Calculated properties

phonons alone in r2SCAN, at 300 K run on RbRhAs (P4/nmm, tetragonal) finished: r2SCAN electron mean free path at 300 K = 10.7 nm
r2SCAN+rVV10 run on Sb2Si3O9 (P63/m, hexagonal) finished: atomic volume = 13.4 Å³ per atom
r2SCAN meta-GGA run on MgThN2 (R-3m, rhombohedral) finished: atomic volume = 14.8 Å³ per atom
r2SCAN+rVV10 run on NaAlTe2 (Pna21, orthorhombic) finished: modulus of elasticity in shear = 10.9 GPa, modulus of elasticity = 27.4 GPa
r2SCAN meta-GGA run on LiMoIr6 (P-6m2) finished: atomic volume = 14.0 Å³ per atom
optB86b-vdW run on BaPtP (P-6m2, hexagonal) finished: crystal density = 8.39 g cm⁻³, decomposition energy (negative if stable) = 68 meV atom⁻¹, total DOS at the Fermi energy = 0.52 per eV per atom
r2SCAN+rVV10 run on Sn3(BO3)2 (R-3c, rhombohedral) finished: E_form = -1.79 eV/atom
r2SCAN+rVV10 run on La3Ir2C2Br2 (Immm, orthorhombic) finished: E_form = -1.08 eV/atom
GGA-PBEsol run on Mg3In2B2 (P-6m2, hexagonal) finished: electrical resistivity at 300 K = 9.3 uOhm cm
r2SCAN's bands with HSE06's correction to the gap (with spin-orbit coupling) run on KCdAs (P4/nmm, tetragonal), temperature: 300, doping: 20 finished: calculated band gap with SOC (negative for band overlap) = 0.81 eV
Boltzmann equation in PET-MAD, on a structure that the potential relaxed and DFT didn't run on K2Li2TiTe4 (P42/mcm, tetragonal), temperature: 300 finished: proportion of lattice thermal conductivity due to interband phonon tunnelling at 300 K (Boltzmann transport, machine-learned interatomic potential) = 26 %, fraction of the scattering of heat-carrying phonons arising from four-phonon (4ph) processes at 300 K in a Boltzmann transport calculation with a machine learning interatomic potential (MLIP) = 28 %, κ-weighted median phonon MFP (MLIP, BTE, 300 K) = 5.4 nm
r2SCAN, of the electrons alone, at long wavelengths run on ScOF (Pmmn, orthorhombic) finished: birefringence δ = 0.269, index of refraction (n) = 1.872
r2SCAN meta-GGA run on YCo2B2 (I4/mmm) finished: spectral bandwidth of optical hyperbolicity = 0.00 eV, chroma = 9, L* colour parameter = 74, red–green coordinate a* = 2, b* = 9, minimum principal-axis plasma energy ħω_p,min = 3.92 eV
GGA-PBEsol run on kagome FeSn finished: average transport spin polarization P (phonon scattering only) = 25 %, highest spin polarisation of the phonon-limited conductivity along any direction = 33 %, magnitude of the mean spin polarization P of the phonon-limited conductivity = 25 %, ρel-ph (T = 300 K, lowest-resistivity direction) = 14.90 uOhm cm
r2SCAN meta-GGA run on MgPdP (P-62m, hexagonal) finished: crystal density = 5.74 g cm⁻³, decomposition energy (negative if stable) = 44 meV atom⁻¹, E_coh = 3.73 eV/atom, total DOS at the Fermi energy = 0.54 per eV per atom
r2SCAN meta-GGA run on LiMgIrAl (P4/nmm, tetragonal) finished: net magnetic moment μ = 0.00 μB/atom